First-principles data

6-atom iridium nucleus on clean WC(0001) (W-terminated), putative global minimum, unreacted with the surface; r2SCAN+rVV10 (remark: this method missed its lab check; a larger cell may hold a lower, longer shape); average adatom–adatom binding energy per atom of the cluster, isolated-adatom reference (positive = attractive) 0.35 eV; detachment energy of one atom to an isolated adatom 0.61 eV; E_form per atom (vs. bulk metal) -0.11 eV; average binding energy per atom of the supported cluster, free-atom reference (positive = bound) 7.68 eV; energy cost of dividing into two surface-bound clusters with 4 and 2 atoms 0.99 eV; energy cost of dividing into two surface-bound clusters with 3 and 3 atoms 0.75 eV
a 4-atom Ir cluster on TiN(111), with a full layer of NH in the places of the next N, lowest form found, unreacted with the surface; r2SCAN+rVV10 (remark: this method missed its lab check; rests on an intact structure that is metastable against reacting with the surface; an idealized termination); average adatom–adatom binding energy per atom of the cluster, isolated-adatom reference (positive = attractive) 1.17 eV; detachment energy of one atom to an isolated adatom 2.00 eV; E_form per atom (vs. bulk metal) 3.41 eV; average binding energy per atom of the supported cluster, free-atom reference (positive = bound) 4.17 eV; energy cost of dividing into two surface-bound clusters with 2 and 2 atoms 2.95 eV
a 4-atom Ti cluster on monolayer h-BN, lowest form found, unreacted with the surface; PBEsol (remark: the same calculation in r2SCAN+rVV10 missed its lab check); average adatom–adatom binding energy per atom of the cluster, isolated-adatom reference (positive = attractive) 2.29 eV; detachment energy of one atom to an isolated adatom 2.82 eV; E_form per atom (vs. bulk metal) 2.41 eV; average binding energy per atom of the supported cluster, free-atom reference (positive = bound) 3.41 eV; energy cost of dividing into two surface-bound clusters with 2 and 2 atoms 4.27 eV
2-atom W cluster supported on α-cristobalite SiO2(101) with a single-silanol density of 4.9 nm⁻², putative global minimum, unreacted with the surface; r2SCAN+rVV10 (remark: this method missed its lab check; rests on an intact structure that is metastable against reacting with the surface); average adatom–adatom binding energy per atom of the cluster, isolated-adatom reference (positive = attractive) 2.30 eV; detachment energy of one atom to an isolated adatom 4.60 eV; E_form per atom (vs. bulk metal) 5.81 eV; average binding energy per atom of the supported cluster, free-atom reference (positive = bound) 2.54 eV
2-atom Al cluster on clean W2N(001) in the tetragonal β-Mo2N structure type, putative global minimum, unreacted with the surface; PBEsol (remark: the same calculation in r2SCAN+rVV10 missed its lab check; the surface is metastable, as it has a lower form); average adatom–adatom binding energy per atom of the cluster, isolated-adatom reference (positive = attractive) -0.12 eV; detachment energy of one atom to an isolated adatom -0.25 eV; E_form per atom (vs. bulk metal) -0.57 eV; average binding energy per atom of the supported cluster, free-atom reference (positive = bound) 4.38 eV
aluminum cluster (n = 3) on a bare GaN(10-10) substrate, putative global minimum, unreacted with the surface; rev-vdW-DF2 (remark: the same calculation in r2SCAN+rVV10 missed its lab check); average adatom–adatom binding energy per atom of the cluster, isolated-adatom reference (positive = attractive) 0.38 eV; detachment energy of one atom to an isolated adatom 0.54 eV; E_form per atom (vs. bulk metal) 0.07 eV; average binding energy per atom of the supported cluster, free-atom reference (positive = bound) 3.28 eV
Ti_4 cluster on the clean α-Al2O3(0001) surface, putative global minimum, unreacted with the surface; rev-vdW-DF2 (remark: the same calculation in r2SCAN+rVV10 missed its lab check; the flat form isn't level); average adatom–adatom binding energy per atom of the cluster, isolated-adatom reference (positive = attractive) 0.82 eV; detachment energy of one atom to an isolated adatom 1.16 eV; E_form per atom (vs. bulk metal) 1.07 eV; average binding energy per atom of the supported cluster, free-atom reference (positive = bound) 4.31 eV; energy cost of dividing into two surface-bound clusters with 2 and 2 atoms 1.43 eV
6-atom Ag cluster on the Cu(100) surface, putative global minimum, unreacted with the surface; RPBE (remark: the same calculation in r2SCAN+rVV10 missed its lab check; a larger cell may hold a lower, longer shape); average adatom–adatom binding energy per atom of the cluster, isolated-adatom reference (positive = attractive) 0.13 eV; detachment energy of one atom to an isolated adatom 0.16 eV; E_form per atom (vs. bulk metal) -0.01 eV; average binding energy per atom of the supported cluster, free-atom reference (positive = bound) 2.02 eV; energy cost of dividing into two surface-bound clusters with 4 and 2 atoms 0.14 eV; energy cost of dividing into two surface-bound clusters with 3 and 3 atoms 0.10 eV
Ag6 cluster on H-terminated Si(111) (one H per top Si atom), putative global minimum, unreacted with the surface; rev-vdW-DF2 (remark: the same calculation in r2SCAN+rVV10 missed its lab check; a larger cell may hold a lower, longer shape; rests on an intact structure that is metastable against reacting with the surface); average adatom–adatom binding energy per atom of the cluster, isolated-adatom reference (positive = attractive) 1.16 eV; detachment energy of one atom to an isolated adatom 1.88 eV; E_form per atom (vs. bulk metal) 1.14 eV; average binding energy per atom of the supported cluster, free-atom reference (positive = bound) 1.63 eV; energy cost of dividing into two surface-bound clusters with 4 and 2 atoms 1.71 eV; energy cost of dividing into two surface-bound clusters with 3 and 3 atoms 2.26 eV
molybdenum cluster (n = 5) on a bare TiC(100) substrate, putative global minimum, unreacted with the surface; r2SCAN+rVV10 (remark: this method missed its lab check); average adatom–adatom binding energy per atom of the cluster, isolated-adatom reference (positive = attractive) 1.06 eV; detachment energy of one atom to an isolated adatom 0.61 eV; E_form per atom (vs. bulk metal) 1.63 eV; average binding energy per atom of the supported cluster, free-atom reference (positive = bound) 4.36 eV
6-atom Ni cluster on the W(110) surface, putative global minimum, unreacted with the surface; r2SCAN+rVV10 (remark: this method missed its lab check); average adatom–adatom binding energy per atom of the cluster, isolated-adatom reference (positive = attractive) 0.27 eV; detachment energy of one atom to an isolated adatom 0.40 eV; E_form per atom (vs. bulk metal) -0.14 eV; average binding energy per atom of the supported cluster, free-atom reference (positive = bound) 4.99 eV; energy cost of dividing into two surface-bound clusters with 4 and 2 atoms 0.46 eV; energy cost of dividing into two surface-bound clusters with 3 and 3 atoms 0.46 eV
a 5-atom Mo cluster on monolayer MoS2, lowest form found, unreacted with the surface; PBEsol (remark: the same calculation in r2SCAN+rVV10 missed its lab check; rests on an intact structure that is metastable against reacting with the surface); average adatom–adatom binding energy per atom of the cluster, isolated-adatom reference (positive = attractive) 2.43 eV; detachment energy of one atom to an isolated adatom 3.30 eV; E_form per atom (vs. bulk metal) 2.71 eV; average binding energy per atom of the supported cluster, free-atom reference (positive = bound) 4.41 eV; energy cost of dividing into two surface-bound clusters with 3 and 2 atoms 4.63 eV
3-atom Ag cluster on the Al(111) surface, putative global minimum, unreacted with the surface; r2SCAN+rVV10 (remark: this method missed its lab check); average adatom–adatom binding energy per atom of the cluster, isolated-adatom reference (positive = attractive) 0.27 eV; detachment energy of one atom to an isolated adatom 0.50 eV; E_form per atom (vs. bulk metal) 0.51 eV; average binding energy per atom of the supported cluster, free-atom reference (positive = bound) 2.67 eV
a 3-atom Rh cluster on β-Si3N4(0001) with 6.0 Si-H and 6.0 NH per nm², lowest form found, including any reaction with the surface; PBEsol (remark: the same calculation in r2SCAN+rVV10 missed its lab check; it reacts with the surface, and a lower structure may well be missing); average adatom–adatom binding energy per atom of the cluster, isolated-adatom reference (positive = attractive) 1.22 eV; E_form per atom (vs. bulk metal) 1.71 eV; average binding energy per atom of the supported cluster, free-atom reference (positive = bound) 4.97 eV
4-atom Ru nanocluster on a single-layer 1T-HfS2 nanosheet, putative global minimum, unreacted with the surface; r2SCAN+rVV10 (remark: this method missed its lab check; rests on an intact structure that is metastable against reacting with the surface; the flat form isn't level); average adatom–adatom binding energy per atom of the cluster, isolated-adatom reference (positive = attractive) 0.16 eV; detachment energy of one atom to an isolated adatom 0.21 eV; E_form per atom (vs. bulk metal) 1.98 eV; average binding energy per atom of the supported cluster, free-atom reference (positive = bound) 4.69 eV
4-atom Rh cluster on the Pt(111) surface, putative global minimum, unreacted with the surface; r2SCAN+rVV10 (remark: this method missed its lab check; includes a change of the slab's own moment; the program warned about an electronic state); average adatom–adatom binding energy per atom of the cluster, isolated-adatom reference (positive = attractive) 0.62 eV; detachment energy of one atom to an isolated adatom 0.82 eV; E_form per atom (vs. bulk metal) 1.01 eV; average binding energy per atom of the supported cluster, free-atom reference (positive = bound) 4.78 eV; energy cost of dividing into two surface-bound clusters with 2 and 2 atoms 1.05 eV
Ni_6 cluster supported on a WSe2 monolayer, putative global minimum, unreacted with the surface; HSE06+D3(BJ)//r2SCAN+rVV10 (remark: the same calculation in r2SCAN+rVV10 missed its lab check); average adatom–adatom binding energy per atom of the cluster, isolated-adatom reference (positive = attractive) 0.39 eV; average binding energy per atom of the supported cluster, free-atom reference (positive = bound) 2.31 eV
a 4-atom Pt cluster on bare cubic TaN(100), distorted, lowest form found, unreacted with the surface; r2SCAN+rVV10 (remark: this method missed its lab check; rests on an intact structure that is metastable against reacting with the surface; the program warned about an electronic state; the slab's magnetism may be an artefact; a soft, vacancy-free slab, unlike the real crystal); average adatom–adatom binding energy per atom of the cluster, isolated-adatom reference (positive = attractive) 0.61 eV; detachment energy of one atom to an isolated adatom 0.79 eV
6-atom Cu cluster on hydroxylated monoclinic HfO2(-111), with 2.3 terminal OH and 2.3 bridging OH per nm², putative global minimum, unreacted with the surface; rev-vdW-DF2 (remark: the same calculation in r2SCAN+rVV10 missed its lab check); average adatom–adatom binding energy per atom of the cluster, isolated-adatom reference (positive = attractive) 1.27 eV; detachment energy of one atom to an isolated adatom 1.54 eV; E_form per atom (vs. bulk metal) 1.26 eV; average binding energy per atom of the supported cluster, free-atom reference (positive = bound) 2.33 eV; energy cost of dividing into two surface-bound clusters with 4 and 2 atoms 0.25 eV; energy cost of dividing into two surface-bound clusters with 3 and 3 atoms 1.62 eV
a 2-atom Ir cluster on bare TaC(100), lowest form found, unreacted with the surface; PBEsol (remark: the same calculation in r2SCAN+rVV10 missed its lab check); average adatom–adatom binding energy per atom of the cluster, isolated-adatom reference (positive = attractive) 0.56 eV; detachment energy of one atom to an isolated adatom 1.11 eV; E_form per atom (vs. bulk metal) 1.36 eV; average binding energy per atom of the supported cluster, free-atom reference (positive = bound) 7.02 eV
gold cluster (n = 5) on a bare MgO(100) substrate, putative global minimum, unreacted with the surface; r2SCAN+rVV10 (remark: this method missed its lab check; the program warned about an electronic state); average adatom–adatom binding energy per atom of the cluster, isolated-adatom reference (positive = attractive) 1.06 eV; detachment energy of one atom to an isolated adatom 0.94 eV; E_form per atom (vs. bulk metal) 1.41 eV; average binding energy per atom of the supported cluster, free-atom reference (positive = bound) 2.41 eV; energy cost of dividing into two surface-bound clusters with 3 and 2 atoms 1.12 eV
Ir_5/Gr, putative global minimum, unreacted with the surface; PBEsol (remark: the same calculation in r2SCAN+rVV10 missed its lab check); average adatom–adatom binding energy per atom of the cluster, isolated-adatom reference (positive = attractive) 2.92 eV; detachment energy of one atom to an isolated adatom 3.80 eV; E_form per atom (vs. bulk metal) 3.63 eV; average binding energy per atom of the supported cluster, free-atom reference (positive = bound) 4.74 eV; energy cost of dividing into two surface-bound clusters with 3 and 2 atoms 4.32 eV
5-atom Co cluster on the Ag(111) surface, putative global minimum, unreacted with the surface; r2SCAN+rVV10 (remark: this method missed its lab check); average adatom–adatom binding energy per atom of the cluster, isolated-adatom reference (positive = attractive) 0.69 eV; detachment energy of one atom to an isolated adatom 1.04 eV; average binding energy per atom of the supported cluster, free-atom reference (positive = bound) 3.29 eV; energy cost of dividing into two surface-bound clusters with 3 and 2 atoms 1.62 eV
palladium cluster (n = 2) on a bare AlN(10-10) substrate, putative global minimum, unreacted with the surface; rev-vdW-DF2 (remark: the same calculation in r2SCAN+rVV10 missed its lab check); average adatom–adatom binding energy per atom of the cluster, isolated-adatom reference (positive = attractive) 0.17 eV; detachment energy of one atom to an isolated adatom 0.34 eV; E_form per atom (vs. bulk metal) 1.02 eV; average binding energy per atom of the supported cluster, free-atom reference (positive = bound) 3.00 eV
5-atom Cu cluster on Ge(100)-(2×1):H with one H on each dimer atom, putative global minimum, unreacted with the surface; r2SCAN+rVV10 (remark: this method missed its lab check; an atom lies within the surface; includes the cost of raising sunken adatoms to the surface; rests on an intact structure that is metastable against reacting with the surface); average adatom–adatom binding energy per atom of the cluster, isolated-adatom reference (positive = attractive) 0.81 eV
Ni_3 cluster supported on a MoSe2 monolayer, putative global minimum, unreacted with the surface; rev-vdW-DF2 (remark: the same calculation in r2SCAN+rVV10 missed its lab check; rests on an intact structure that is metastable against reacting with the surface); average adatom–adatom binding energy per atom of the cluster, isolated-adatom reference (positive = attractive) 0.04 eV; detachment energy of one atom to an isolated adatom 0.24 eV; E_form per atom (vs. bulk metal) 1.83 eV